{"compound": "a-SiO2 with an OH site density of 4.1 sites/nm²", "system": "methoxo(methyl)bis(methylcyclopentadienyl)hafnium adsorbed on a full inhibitor layer of (dimethylamino)trimethylsilane (bound by SiMe3(NMe2) + H* → SiC3H9* + C2H7N; 2.8 per nm²), less one molecule per cell,, lateral cell area: 1.45 nm²", "method": "transition-state theory on r2SCAN+rVV10", "remark": "not checked against measurements; one patch of a glass that a learned potential made; the slab has a lower form; with estimated vibrations", "Arrhenius activation energy for molecular desorption (250 °C) [eV]": 0.88, "log10 of the prefactor of molecular desorption in s⁻¹ at 250 °C": 18.8, "lg(k_des/s⁻¹), molecular desorption, T = 150 °C": 8.2, "lg(k_des/s⁻¹), molecular desorption, T = 250 °C": 10.3, "lg(k_des/s⁻¹), molecular desorption, T = 350 °C": 11.6}